Computed values

| formula | case | method | remark | result |
|---|---|---|---|---|
| substrate-free Hf0.5Zr0.5O2 film 6 cation layers thick, cut parallel to the (001) plane of the monoclinic P21/c crystal | Hf and Zr in alternate planes, 2×1 cell, bare, doped with 1 Ta for Hf and 1 N for O per 53 Å² cell, dopants in the second cation layer at the face with the lower vacuum level before doping | PBEsol on r2SCAN+rVV10 geometries | not checked against measurements | Ta solution energy with monoclinic TaON as source and monoclinic HfO2 as sink 0.436 eV per Ta; doping-induced shift in the vacuum-level offset (high-E_vac side minus low-E_vac side, as assigned before doping) 0.21 eV |
| substrate-free ZrO2 film 6 cation layers thick, cut parallel to the (001) plane of the monoclinic P21/c crystal | 2×1, no adsorbates, 1 Ta_Zr + 1 N_O / 54 Å², dopants mid-film | r2SCAN on r2SCAN+rVV10 geometries | not checked against measurements | Ta solution energy with monoclinic TaON as source and monoclinic ZrO2 as sink 0.532 eV per Ta; magnitude of the dopant-induced change in the vacuum potential step across the slab 0.17 eV |